MgSnSSe (P63mc) | HSE06 | theoretical energy gap: 1.73 eV